| crystal | symmetry | theory | result |
|---|---|---|---|
| NaBi3O4Br2 | Amm2 | r2SCAN, static, by perturbation theory | static powder SHG coefficient 2.51 pm/V; maximum static nonlinear optical coefficient d over all directions for parallel polarisations 3.56 pm/V |
| B2 AuLu | - | r2SCAN | resistivity ρ at 300 K 18 μΩ-cm |
| BiCl₃ | P3̄ | r2SCAN+D4 | computed bandgap 4.0 eV |
| Nb₂O₃Br₄ | C2 | r2SCAN+rVV10 | electron band mass 8.66 m0 |